Simulation summary

We ran r2SCAN+U on LiMnO2 in Pmmn and found that its bulk modulus B is 116 GPa.
When Sc5PdH4 in P4/mmm is calculated with DFT (r2SCAN), the bulk modulus B is 81 GPa.
We ran DFT (r2SCAN) on Ti2Pd2In in P4/mbm and found that its bulk modulus B is 146 GPa.
We ran DFT (r2SCAN) on IrV2O6 in C2/m and found that its bulk modulus B is 230 GPa.
We ran DFT (r2SCAN) on Fe2Pd6B in Fm-3m and found that its bulk modulus B is 178 GPa.
We ran DFT (r2SCAN) on MnIr2B in P-6m2 and found that its bulk modulus B is 244 GPa.
We ran DFT (r2SCAN) on HfVOsAl in F-43m and found that its bulk modulus B is 176 GPa.
We ran r2SCAN+D4 on As2Se3 in C2/m and found that its bulk modulus B is 20 GPa. Experimentally, As2Se3 (amorphous) has a bulk modulus of 14 GPa (adiabatic).